## hydroxylated (101) face of α-cristobalite SiO2 with 4.9 OH nm⁻² present as single silanols, band of the O-H stretch of weakly hydrogen-bonded OH bonded to Si (the highest in wavenumber of 3 such; 2 modes per cell) at the reacting site after the step Zr-O-H* + HfCl4 → Zr-O-HfCl3* + HCl (earlier: ZrCl4 binds at O-H and loses Cl as HCl, then H2O replaces the grafted group's Cl with OH, releasing HCl (three times)), cell area 1.6 nm²
r2SCAN+rVV10 results
remark: such values missed their lab check in r2SCAN+rVV10; the product may have lower forms; rough for a hydrogen-bonded group
anharmonic wavenumber (Morse estimate): 3572 cm-1

## β-Si3N4(0001) surface terminated with 6.0 OH and 6.0 NH per nm², band of the N-H stretch of hydrogen-bonded NH bonded to two Si (one mode per cell) at the reacting site after the step O-H* + Hf(NMe2)4 → O-Hf(NMe2)3* + HNMe2, cell area 1.5 nm²
r2SCAN+rVV10 results
remark: such values missed their lab check in r2SCAN+rVV10; the product may have lower forms; rough for a hydrogen-bonded group
anharmonic wavenumber (Morse estimate): 3362 cm-1